Computed values

## CaNiSi2 (space group P63/mmc), (11-20) surface, 5.8 Å film
HISS results
theoretical E_gap: 0.0 eV

## Ag3PTe4 (space group Pmn2_1, no. 31)
HSE06 results
theoretical E_gap: 0.8 eV

## Rb4Au2O (space group C2/m, no. 12)
HSE06 results
theoretical E_gap: 1.5 eV

## Na3Sr3Sb2Bi, slab model of the (10-10) surface, about 14 Å thick, orientation given in the ordered crystal's axes, with calcium in place of the outermost strontium
HISS results
theoretical E_gap: 1.2 eV

## ordered Mg0.5Zn0.5O(100) surface (space group P-4m2, no. 115), slab thickness = 4.9 Å
HSE06 results
theoretical E_gap: 3.5 eV
observed: Mg0.5Zn0.5O (alloy): band gap 4.5 eV (film)

## Hf2NiC(110) surface (space group Cmcm, no. 63), slab thickness = 6.5 Å
r²SCAN results
theoretical E_gap: 0.0 eV

## Bi2O2Se (space group I4/mmm)
SG4 results
theoretical E_gap: 0.5 eV

## NbWS3Se (space group P2_1/m, no. 11), two-dimensional (2D) nanosheet, layer count 1
HSE06+D3(BJ) results
theoretical E_gap: 0.0 eV

## CaSbO4 (space group P-1), (100) surface, 15.4 Å film
HSE06 results
theoretical E_gap: 4.1 eV

## Pt7ZnCu (space group P312, no. 149)
HSEsol results
theoretical E_gap: 0.0 eV

## ZrPtSSe3 (space group Cm, no. 8)
HSE06+D3 results
theoretical E_gap: 1.0 eV

## TaVMo2O11 (space group R3m, no. 160), two-dimensional (2D) nanosheet, layer count 1
r2SCAN+rVV10 results
theoretical E_gap: 1.7 eV

## AgHg2BSe4(100) surface (space group I-4, no. 82), slab thickness = 11.5 Å
LDA results
theoretical E_gap: 0.5 eV

## MgBe3Te4 (space group P-43m, no. 215)
GW (G0W0 from PBE) results
theoretical E_gap: 3.0 eV

## Ti2Pt3S5Se5 (space group Cm), sheet, 2 layers
HISS results
remark: doubtful: the cells may differ in a second way, such as a distortion that only some of them made, so their differences needn't come from the stated change
theoretical E_gap: 1.1 eV

## CdHfF6 (space group Fm-3m), (001) surface, 4.2 Å film
HISS+SOC results
theoretical E_gap: 7.5 eV

## ScAgCuIn(110) surface (space group F-43m, no. 216), slab thickness = 9.2 Å
HSE06 results
theoretical E_gap: 0.0 eV

## Li4ScIn3Te8 (space group C2/m)
HISS+SOC results
theoretical E_gap: 0.5 eV

## Ti2MoRh (space group Fm-3m, no. 225)
r²SCAN results
theoretical E_gap: 0.0 eV

## TiNbNi2Zn2, (10-10) film, about 15 Å thick
HSE06 results
theoretical E_gap: 0.0 eV

## Ba2Se3 (space group I41md), (110) surface, 6.4 Å film
r²SCAN results
theoretical E_gap: 1.4 eV

## FeIrMnAl (space group F-43m)
HSE06 results
theoretical E_gap: 0.0 eV

## HfPdCu(110) surface (space group I4mm, no. 107), slab thickness = 14.3 Å
HSE06 results
theoretical E_gap: 0.0 eV

## MoSeTe (space group Pnnm, no. 58), two-dimensional (2D) nanosheet, layer count 1
HSE06+D3 results
theoretical E_gap: 1.8 eV